Simulation summary

- SiO₂ (amorphous, Si:OH = 6:1, model formula Si₃₆O₇₅H₆), reaction Si-O + H2O → Si-OH + H-O of one molecule with one Si-O bond, attack on the Si of an SiO4 unit at one 1.64 Å bond chosen for a low saddle point, leaving O shared by 2 Si with a bridging angle of 120°: rev-vdW-DF2 on r2SCAN+rVV10 geometries (remark: the same calculation in r2SCAN+rVV10 missed its lab check on reaction energies; the glass is a bond-switching model) product-state energy with the free molecule plus empty glass as the zero of energy (negative = more stable) -0.37 eV
- O3 adsorbed on hydroxylated hexagonal La2O3(0001), with 10.0 OH per nm², coverage 0.83 per nm², intact: HSE06-D3//r2SCAN+rVV10 (remark: not checked against measurements; one of several forms of this termination; the surface is metastable, as it has a lower form) E_slab+ads − E_slab − E_ads,free -1.23 eV
- zinc-blende InAs in F-43m, Si on As's site, charge -1, no free-carrier scattering, 1e20 defects/cm³: PBEsol (partly with r2SCAN force constants) + T-matrix and Boltzmann transport (remark: the same calculation in r2SCAN missed its lab check on dopants that give free carriers; the defect's scattering is probably a little low; the host's gap nearly or wholly closes in this functional) k_L (T = 200 K) 27.8 W/(m·K), k_L (T = 400 K) 12.5 W/(m·K), k_L (T = 600 K) 7.67 W/(m·K)
- amorphous In-Zn-O with In:Zn = 1:3, In atom (with a share of the trapped electrons; neighbours O at 2.17, 2.18, 2.18 and 2.28 Å; nearest metal Zn at 2.86 Å; 1.93 Å from the defect) at an O vacancy (charge 0; the missing O was bonded to 2 In and 2 Zn; nearest metals Zn at 1.6 Å, Zn at 1.8 Å, In at 1.9 Å, In at 2.8 Å and Zn at 2.9 Å): r²SCAN (remark: such values missed their lab check, which had only other elements; a learned potential made the glass) QCC C_Q for In-115 -109 MHz, EFG asymmetry parameter η 0.84
- gas-phase reaction WO2F2 → WO2F + F: ωB97M(2)//PBE0-D3(BJ) BDE at 298 K 579.2 kJ/mol
- pair of neutral Kr and W atoms in vacuum, ΔE = E_pair − ΣE_atom, lowest electronic state identified: scalar-relativistic r2SCAN (remark: not checked against measurements) interatomic potential at 0.8 Å 556.4 eV, interatomic potential at 0.9 Å 347.2 eV, interatomic potential at 1 Å 222.1 eV
- 3-atom Co nanocluster on the CH₃-capped Si(111) surface, one CH₃ per top Si atom, lowest-energy non-flat-lying structure: r2SCAN+rVV10 (remark: may include a change of the surface itself; an atom lies within the surface) closest Co···Co contact within the cluster 2.33 angstrom, shortest distance to a surface H atom 1.71 angstrom, Σq_Bader over the cluster atoms -0.81 e, net spin magnetization of the cluster by Hirshfeld partitioning 3.3 μ_B, E_adh, frozen free-cluster reference (positive = bound) 3.40 eV
- vacancy-compensated layered hexagonal Al₀.₇₅Sc₀.₂₅N (buckling fixed at zero, 12.5 cation% Be, 4.17% of N sites vacant), unstressed, disorder represented by a single Al₃₀Sc₁₂Be₆N₄₆ quasirandom cell: r2SCAN+rVV10 ECN of Al 4.4, average length of bonds to Al 1.947 angstrom, ECN of Be 3.4, average length of bonds to Be 1.817 angstrom, ECN of Sc 4.8, average length of bonds to Sc 2.102 angstrom
- O_i in the W(110)/a-SiO₂/W(110) stack with 1.8 excess O per nm², 3.6 Å deep in the electrode from interface 1, areal density 8.8×10¹³ cm⁻²: LAK (remark: one site in one model) Bader partial charge of O -1.35 e
- aluminum (100) surface, bare before adsorption, with 0.8 × 10¹⁴ H atoms/cm² adsorbed, removal of one surface atom as Al(g), 1.27 nm² surface cell: r2SCAN+rVV10 (remark: not checked against measurements; an upper bound) ΔE_rem (minimum over sites found, any ligands supplied by the surface) 4.22 eV
- formation of [Hf(NO₂)(OH)₃(H₂O)₂] and H₂O from [Hf(OH)₄(H₂O)₂] and HNO₂ in aqueous solution, ligand, in any protonation state: nitrite: r2SCAN-D4/SMD//B3LYP-D4 with no outer waters (remark: not checked against measurements, and ωB97M-V/SMD's mean absolute error on binding constants is 8.1 log units) logarithm of the equilibrium constant (log_10 K) at 25 °C 5.3
- hexagonal CdSe, Zn interstitial defect, μ_i = μ_i(pure element) for every species: HSE06 (remark: a lower state may be missing; the guest may have taken a host atom's site; not checked against measurements) formation energy (E_F = E_g/2) 0.33 eV, thermodynamically stable charge state at E_F = E_VBM + E_g/2 2 e, charge-state +2 formation energy (E_F at the VB maximum) -1.25 eV